Simulation summary

Crystal, Symmetry, Theory, zz component of the La electric-field-gradient tensor in its principal axis system [×10²¹ V/m²], EFG asymmetry parameter η at the La site, La quadrupolar coupling magnitude [MHz], Highest La NQR frequency [MHz], zz component of the Se electric-field-gradient tensor in its principal axis system [×10²¹ V/m²], EFG asymmetry parameter η at the Se site
La₂YbSe₄, I4̄2d, r2SCAN+rVV10, 5.95, 0.18, 29.6, 6.33, -3.26, 0.60